Calculated properties

| crystal | symmetry | case | functional | result |
|---|---|---|---|---|
| AgS | I4₁/acd | - | GGA-PBEsol | density 6.278 g/cm³; mean distance to the nearest neighbour 2.436 Å; lattice constant a 7.712 Å; lattice constant c 9.956 Å; mean distance from the S site to its 3 nearest neighbours 2.467 Å |
| AlCu₃ | Pmm2 | cell parameters taken from NiCu₃ | WC | density of states within about 0.2 eV of the Fermi level 0.294 states/eV per atom |